Simulation summary

Al₁₀Co₃PtRh [Pm] by MACE-MPA-0 (machine-learned potential) → lowest optical phonon at the zone centre (negative if imaginary) 73.73 cm⁻¹
Zr₂PbBaO₆ [Amm2] by MACE-MPA-0+D3(BJ) (machine-learned potential) → lowest optical phonon at the zone centre (negative if imaginary) 40.22 cm⁻¹
SiC₃ [P-4m2], (001) biaxial strain, ε = +4.5% by LDA → lowest optical phonon at the zone centre (negative if imaginary) 469.6 cm⁻¹, mean electronic relative permittivity 7.108, long-wavelength refractive index (mean over directions) 2.666
GaAlPSb [P3m1], +1.12% shear strain between [1-100] and [0001] by PBEsol → lowest optical phonon at the zone centre (negative if imaginary) 47.81 cm⁻¹
AlGa₃As₄ [Pmm2], (100) biaxial strain, ε = -1% by PBEsol → lowest optical phonon at the zone centre (negative if imaginary) 70.59 cm⁻¹
NaLi3H8N4 [C2], at 3 GPa by PET-MAD-S 1.6+D3(BJ) (machine-learned potential) (remark: doubtful: it relaxed to a cell whose proportions differ from the given one's by over 8%) → lowest optical phonon at the zone centre (negative if imaginary) 123.3 cm⁻¹
NiFeMo₄B₄ [C2/m] by SevenNet-l3i5 (machine-learned potential) → lowest optical phonon at the zone centre (negative if imaginary) 140.6 cm⁻¹
AuLaO₂ [R-3m] by PBEsol → lowest optical phonon at the zone centre (negative if imaginary) 81.30 cm⁻¹
Al₄SbAs₃ [P-43m] by PBE → lowest optical phonon at the zone centre (negative if imaginary) 84.75 cm⁻¹
Ti₃SnPb₂O₉ [P-3m1] by SevenNet-0 (machine-learned potential) → lowest optical phonon at the zone centre (negative if imaginary) -202.5 cm⁻¹
BiSbS₃ [R3m] by PET-OMAD-S+D3(BJ) (machine-learned potential) → lowest optical phonon at the zone centre (negative if imaginary) 50.20 cm⁻¹
antiperovskite Cr3GaN [Pm-3m] by PBE → lowest optical phonon at the zone centre (negative if imaginary) 95.73 cm⁻¹
GaIn₃N₃As [P3m1], shear strain of +3% between the [0001] and [11-20] directions by GFN1-xTB (tight binding) → lowest optical phonon at the zone centre (negative if imaginary) 23.76 cm⁻¹
Ga2TeS [P4/mmm] by PBEsol → lowest optical phonon at the zone centre (negative if imaginary) -128.4 cm⁻¹
B11 TiAg [P4/nmm], -0.75% uniaxial strain along [100] by PET-MAD-S 1.6 (machine-learned potential) → lowest optical phonon at the zone centre (negative if imaginary) 95.73 cm⁻¹
ZnPbTe₂, 2D slab by PBE → lowest optical phonon at the zone centre (negative if imaginary) 18.35 cm⁻¹